Task: estimate the DFT-PBEsol result for polar orthorhombic HfO2 (space group 29) with a cation-site Ti fraction of 18.8% (stress-free, single Hf26Ti6O64 special quasirandom structure, collective polarization reversal through the Pbcm intermediate with oxygen crossing the cation planes) (remark: not checked against measurements).
Answer: switching barrier 119.1 meV per formula unit, energy of the reversed state relative to the start, with the dopants left in place -1.7 meV per formula unit and spontaneous polarization (half the charge switched along c) 69.9 μC/cm²

Q: What does RPBE//rev-vdW-DF2 give for splitting of chemisorbed CH2CHCH2 into adsorbed CH2CHCH and a hydrogen adatom on Si-terminated NiSi2(111)?
A: The activation barrier from the adsorbed reactant is 1.52 eV.

Task: estimate the r²SCAN+rVV10 result for HfCl4 on hydroxylated α-Al2O3(1-102) (4.1 terminal OH, 4.1 bridging OH per nm²) (not dissociated, surface concentration 0.82E14 cm-2) (remark: a bond of the surface opens).
Answer: net Bader charge on the adsorbate -0.27 e and vacuum level shift on adsorption 1.17 eV

Q: What does ωB97M-V with measured sublimation enthalpies give for the reaction MoOCl3(g) + 3/2 HCHO(g) → Mo(s) + CO2(g) + 1/2 CO(g) + 3 HCl(g) (remark: this method missed its lab check)?
A: The reaction enthalpy at 298 K is -1.29 eV.

Q: What does DFT-PBEsol give for the band of the antisymmetric deformation of CH3 bonded to N (mixed with the antisymmetric deformation of CH3 bonded to C; 4 modes per cell) at the reacting site after the step O-H* + Mo(NtBu)2(NMe2)2 → O-Mo(NtBu)2(NMe2)* + HNMe2 on α-cristobalite SiO2(101) slab bearing 4.9 single silanols (≡Si-OH) per square nanometer of surface (computational cell 1.6 nm² in area) (remark: such values missed their lab check in r2SCAN+rVV10; the product may have lower forms)?
A: The harmonic wavenumber (intensity-weighted mean) is 1411 cm-1.

Q: What does r²SCAN on r²SCAN+rVV10 geometries give for a W atom (bonded to 6 F, and to O of the surface) of intact adsorbed WF6 on amorphous InGaZnO4 with 6.9 OH per nm² (coverage 0.86 per nm²) (remark: one small patch, and a learned potential made the glass; the surface is metastable, as it has a lower form; a bond of the surface opens; less sure, as electrons probably drifted into a level that the hole pulls down)?
A: The Bader charge of W (with the core hole, counting its charge) is 3.12 e and the adsorbate's gain of Bader electrons with the core hole (which overstates the charge transfer) is 0.59.

Task: estimate the r²SCAN+rVV10 + spin-orbit coupling result for an adatom of Sn on free-standing monolayer 2H-MoS2 (remark: such values missed their lab check).
Answer: transition level above valence band (+2/+1) -0.12 eV, transition level below conduction band (+2/+1) 1.85 eV, transition level relative to the vacuum level (+2/+1) -6.24 eV, transition level above valence band (+1/0) 0.97 eV, transition level below conduction band (+1/0) 0.76 eV and transition level relative to the vacuum level (+1/0) -5.15 eV

Task: estimate the DFT (r2SCAN) result for an O atom (bonded to 2 In and 2 Ga at 1.94 to 2.28 Å) in amorphous ternary oxide containing indium and gallium in a mole ratio of 1 to 1 (undefected host, quenched structure no. 3) (remark: such values missed their lab check; a learned potential made the glass; the sign means little, as η is near 1).
Answer: quadrupole coupling C_Q of ¹⁷O -1.06 MHz and field-gradient asymmetry η 0.93

Task: estimate the rev-vdW-DF2//r²SCAN+rVV10 result for the etch step *Al + *OH + HF(g) → *Al-F + H2O(g) (HF turning OH into H2O) on OH/H2O-terminated AlN(0001) (3:1 ratio, one ligand on every top Al) (periodic surface cell, 1.00 nm² in area) (remark: not checked against measurements; the polar slab has an unscreened field; the surface is metastable, as it has a lower form).
Answer: reaction energy (from the separated reactants to the separated products) -0.51 eV, reaction energy (from the separated reactants to the adsorbed products, before desorption) -0.70 eV and desorption energy of the gaseous product 0.19 eV

Q: What does LAK on r²SCAN geometries give for an O atom (bonded to 3 In and 1 Zn; 3.95 Å from the defect) at interstitial H (charge -1; as a hydroxyl; nearest metals Zn at 2.3 Å, In at 2.5 Å, Ga at 2.6 Å, In at 2.8 Å and In at 3.4 Å) in amorphous In-Ga-Zn-O (In:Ga:Zn = 3:2:1) (remark: such values missed their lab check; a learned potential made the glass; it may ionize in a larger cell; metals trap two of the electrons, and in HSE06 such forms are almost never as stable as charge +1)?
A: The quadrupole coupling C_Q of ¹⁷O is -1.90 MHz.

Q: What does r²SCAN+rVV10 give for pseudomorphic Pd on the bare Ti-face of TiN(111) (remark: this method missed its lab check on wetting; the slab's magnetism may be an artefact; this method wrongly makes the bulk metal magnetic)?
A: The energy per atom to add monolayer 1 from the unstrained bulk metal (negative if it wets) is -1.09 eV, the energy per atom to add monolayer 2 from the unstrained bulk metal is 0.36 eV, the energy per atom to add monolayer 3 from the unstrained bulk metal is 0.22 eV and the change in surface energy from the first monolayer, against the bulk metal is -2.25 J/m².

Task: estimate the r²SCAN ΔSCF on r²SCAN+rVV10 geometries result for an N atom (bonded to N) of intact adsorbed N2 on clean (100) surface of TiN (surface coverage 0.86 nm⁻²) (remark: its lab check passed, but had no case like this).
Answer: core-level N 1s binding energy (from the Fermi level, calibrated to one measured line) 399.58 eV, core-level N 1s binding-energy shift (relative to the substrate's own line) 2.36 eV, initial-state part of the N 1s shift (relative to the substrate's own line) 2.96 eV and final-state (screening) part of the N 1s shift (relative to the substrate's own line) -0.60 eV

Q: What does B2GP-PLYP-D3(BJ)//ωB97X-D3(BJ) give for the gas-phase dissociative ionization e⁻ + Si(GeH3)(OMe)3 → Si(GeH3)(OMe)2⁺ + OCH3 + 2 e⁻ (remark: not checked against measurements)?
A: The thermochemical threshold energy at 0 K is 10.93 eV.

Task: estimate the RPBE ΔSCF on r²SCAN+rVV10 geometries result for a surface Ru atom (bonded to H and 9 Ru; 1.2 Å below the adsorbate-free surface's top heavy atom; one of 2 alike) beside intact adsorbed SiMe2(NMe2)2 on Ru(0001)-p(2×2)-O (θ = 1/4, hcp sites) (surface coverage 0.99 nm⁻²) (remark: its lab check passed, but had no case like this).
Answer: core-level Ru 3d5/2 binding energy (from the Fermi level, calibrated to one measured line) 279.58 eV and core-level Ru 3d5/2 binding-energy shift (relative to the substrate's own line) -0.42 eV

Task: estimate the DFT (r2SCAN) result for an O atom (bonded to 3 In and 1 Zn; 3.06 Å from the defect) at an O vacancy (charge +2; the missing O was bonded to 4 In; nearest metals In at 2.1 Å, In at 2.2 Å, In at 2.3 Å, In at 2.3 Å and In at 3.4 Å) in amorphous ternary oxide containing indium and zinc in a mole ratio of 5 to 1 (remark: not checked against measurements; a learned potential made the glass; includes a lasting rearrangement of the glass; without the cell's charged background, about 0.2 eV higher per unit of positive charge; with the core hole its sign may differ).
Answer: initial-state O 1s binding-energy shift (relative to its element's mean in the defect-free film) 0.09 eV and initial-state O 1s binding-energy shift (relative to the same atom without the defect) -0.21 eV

Q: What does transition-state theory on rev-vdW-DF2//r²SCAN+rVV10 give for the etch step (*N)SiF3 + HCOOH(g) → *NH + SiF3(OCHO)(g) (HCOOH breaking the last Si-N back bond; once the site has reacted with 2 HF) on β-Si3N4(0001) with a NH2 coverage of 6.0 nm⁻² and a NH coverage of 6.0 nm⁻² (periodic surface cell, 1.50 nm² in area) (remark: r2SCAN+rVV10 missed its lab check on barriers)?
A: The log10 of the rate of crossing the barrier in s⁻¹ (from the gas at 1 Torr, per free site, 25 °C) is -2.8, the log10 of the rate of crossing the barrier in s⁻¹ (from the gas at 1 Torr, per free site, 250 °C) is -1.6, the log10 of the rate of crossing the barrier in s⁻¹ (from the gas at 1 Torr, per free site, 600 °C) is -0.8, the log10 of the rate constant of crossing the barrier in s⁻¹ (from the adsorbed state, 25 °C) is -2.4, the log10 of the rate constant of crossing the barrier in s⁻¹ (from the adsorbed state, 250 °C) is 3.4 and the log10 of the rate constant of crossing the barrier in s⁻¹ (from the adsorbed state, 600 °C) is 6.5.

Task: estimate the r²SCAN with HSE06 band edges result for substitutional barium (BaGe) in diamond-cubic Ge (space group Fd-3m) (remark: an unsure finite-size correction; not converged with the cell's size; spin-orbit coupling matters here, and is left out; a charge may not be stable; this method missed its lab check).
Answer: transition level above valence band (0/-1) 0.36 eV and transition level below conduction band (0/-1) 0.40 eV

Task: estimate the r²SCAN molecular dynamics result for one impact of a neutral 8 eV He atom on clean W(100) surface (incident along the normal, on a line that passes 0.35 Å from W 1.5 Å below the top and 1.87 Å from W 3.1 Å below the top, slab at 0 K) (remark: one trajectory, not a mean).
Answer: greatest depth of the He (below the host's highest atom, negative above it) 0.28 Å, closest approach of the projectile to any W atom 1.35 Å and greatest recoil energy of any of the slab's W atoms 0.39 eV

Q: What does r²SCAN with HSE06 band edges give for hydrogen substituting for germanium (HGe) in tetragonal GeSi3 (space group P-4m2) (atomically ordered alloy) (remark: a further charge may be stable; this method missed its lab check)?
A: The highest stable charge is 0.00 e and the lowest stable charge is -1 e.

Q: What does DFT (r2SCAN) give for a Ga atom (neighbours O at 1.83, 1.92 and 1.96 Å; H at 2.19 Å; nearest metal Ga at 2.87 Å; 1.34 Å from the defect) with the most spin in its sphere at an O vacancy holding one H (charge 0; as H on metal; the missing O was bonded to 3 Ga; nearest metals Ga at 1.3 Å, Ga at 1.7 Å, Ga at 2.8 Å, Ga at 3.3 Å and Ga at 3.5 Å) in amorphous ternary oxide containing gallium and zinc in a mole ratio of 5 to 1 (remark: not checked against measurements; a learned potential made the glass; this method's Ga and In couplings were 30 to 70% too small in two measured radicals; the isotropic part lacks core polarization; this form is never the stable one in HSE06)?
A: The isotropic ⁶⁹Ga hyperfine coupling is 1740 MHz, the principal ⁶⁹Ga hyperfine value (smallest in size) is 1689 MHz, the principal ⁶⁹Ga hyperfine value (middle in size) is 1695 MHz and the principal ⁶⁹Ga hyperfine value (largest in size) is 1837 MHz.

Task: estimate the rev-vdW-DF2//r²SCAN+rVV10 result for the reaction Ru(tmm)(CO)3 → Ru(tmm)(CO)2* + CO* (Ru(tmm)(CO)3 = tricarbonyl(trimethylenemethane)ruthenium) on bare Pt(111) (1.07 nm² cell) (remark: not checked against measurements; its electronic state is in doubt).
Answer: reaction energy (from the separated reactants to the adsorbed products, with the surface annealed) -3.17 eV

Q: What does DFT-PBEsol give for Ge migration by the interstitial mechanism in 4H-SiC (space group P63mc) (path: the lowest for long-range travel within one plane, charge 0) (remark: not checked against measurements)?
A: The migration barrier is 1.59 eV.

Q: What does ωB97M-V/C-PCM//B3LYP-D4 give for Si–O scission by HF2⁻(aq) in the SiF3-OGe(OH)3 cluster representing the oxide of SiGe (etchant conc. 1 M, 3 added explicit waters, 2nd alternate to the lowest path located, associative type) (remark: this method missed its lab check; rough, as a constrained structure stands in for a saddle)?
A: The Gibbs energy barrier at 25 °C (largest rise from the reactants or any minimum reached first) is 26.4 kJ/mol.

Q: What does r²SCAN+rVV10 give for polar orthorhombic Hf0.5Zr0.5O2 (space group 29) with a cation-site Ge fraction of 6.25% (film orientation (001), -2% biaxial strain, Hf15Zr15Ge2O64 simulation cell, one quasi-random structure)?
A: The effective coordination number of Ge is 5.7, the mean bond length of Ge is 1.921 Å, the effective coordination number of Hf is 6.7, the mean bond length of Hf is 2.111 Å, the effective coordination number of Zr is 6.7 and the mean bond length of Zr is 2.127 Å.

Task: estimate the r²SCAN+rVV10 result for wurtzite AlN co-doped with Mg (25% of cation sites) and Ta (12.5% of cation sites) (biaxially strained (+1%) (0001) film, single Al30Mg12Ta6N48 SQS, coherent polarization reversal through the layered hexagonal phase).
Answer: volume per cation site (at the transition state) 20.19 Å³, c/a ratio (at the transition state) 1.359 and computed band gap (at the transition state) 0.95 eV

Task: estimate the r²SCAN+rVV10 result for a free-standing (101) film of 8 cation layers cut from polar orthorhombic (Pca21) ZrO2 (polar axis c, with 3 NH3 taken up on each face per 37 Å² cell) (remark: not checked against measurements; it may have no barrier to the lower form; only metastable).
Answer: mean bond length of OH bound to 1 cation (at the polarization's positive face) 2.14 Å and mean Bader charge of OH bound to 1 cation (at the polarization's positive face) -0.72 e

Task: estimate the B2GP-PLYP-D3(BJ)//ωB97X-D3(BJ) result for the gas-phase dissociative ionization e⁻ + SnF4(SMe2) → SnF4⁺ + Me2S + 2 e⁻ (remark: not checked against measurements).
Answer: thermochemical threshold energy at 0 K 15.27 eV

Task: estimate the RPBE on r²SCAN+rVV10 geometries result for one Mn atom on free-standing monolayer h-BN with a single B vacancy, at 2% biaxial tension (remark: not checked against measurements).
Answer: barrier to pass through the sheet from where it lands 0.56 eV

Q: What does r²SCAN ΔSCF give for the metal atom (of those within 4 Å) whose 1s level changes most at an O vacancy (charge +2) in a-In2O3 (remark: not checked against measurements; a learned potential made the glass; some sites aren't minima in HSE06; some sites include a lasting rearrangement of the glass)?
A: The scatter (1σ) of the core-level In 3d binding-energy shift (over 16 sites where that is In) is 0.25 eV.

Q: What does B2GP-PLYP-D3(BJ)//ωB97X-D3(BJ) give for the gas-phase dissociative ionization e⁻ + GeMe3(NEtMe) → GeMe3⁺ + NEtMe + 2 e⁻ (remark: not checked against measurements)?
A: The thermochemical threshold energy at 0 K is 9.50 eV.

Q: What does hybrid DFT (HSE06) give for Ge on Si's site next to Zn on Si's site in diamond cubic Si (space group Fd-3m) (charge +1, spin 3/2, about C3v symmetry, nucleus: Si with 3 Si at 2.34 Å and 1 Zn at 2.44 Å, 2.44 Å from the atom with the most spin, mean of 3 alike) (remark: the ground state is unsure; probably depends on the cell's size; sensitive to the k-mesh; the isotropic part lacks core polarization)?
A: The isotropic ²⁹Si hyperfine coupling a is -17.2 MHz and the axial ²⁹Si hyperfine coupling b (A∥ = a + 2b) is -10.2 MHz.

Q: What does PBE0-D3(BJ) on r²SCAN+rVV10 geometries give for the reaction Si-N + NH3 → Si-NH2 + H-N of one molecule with one Si-N bond in hydrogenated amorphous silicon carbonitride (a-SiCN:H, 39 at.% H, Si36N22C28H54 cell) (single representative site, d(Si–N) = 1.77 Å, attacked Si coordination: 1 N + 3 C, leaving N coordination: 3 Si, ∠Si–N–Si = 113° and 119° to the breaking bond) (remark: the glass is a bond-switching model)?
A: The computed gap of the cell at Γ (before the molecule comes) is 5.49 eV, the computed gap of the cell at Γ (with the molecule beside it, before it reacts) is 5.44 eV, the computed gap of the cell at Γ (at the transition state) is 5.19 eV and the computed gap of the cell at Γ (in the product) is 5.39 eV.